Simulation summary

We ran hybrid DFT (HSE06) on neutral Cr_{P} (9-fold site) in Cr6P4U (space group P-6m2, no. 187) (supercell size: 33 atoms) and found that its density of states within about 0.4 eV of the Fermi level is 0.649 states/eV per atom.
When neutral Pt_{i} in BaIrO6Pt (space group P312, no. 149) (supercell size: 27 atoms) is calculated with DFT (PBEsol) (remark: doubtful: the moment doesn't fit the electron count, so bands are partly filled on this k-mesh), the density of states within about 0.4 eV of the Fermi level is 0.351 states/eV per atom, the spin polarisation near the Fermi level is -33.53 %, the net spin moment of the cell is 4.78 μB and the largest spin moment on one atom is 0.617 μB.
When Ga6Ni4Y (space group P-6m2, no. 187) is calculated with hybrid DFT (HSE06), the density of states within about 0.4 eV of the Fermi level is 0.292 states/eV per atom.
We ran DFT-LDA on PdRhSe3 (space group R-3, no. 148) and found that its density of states within about 0.4 eV of the Fermi level is 0.570 states/eV per atom.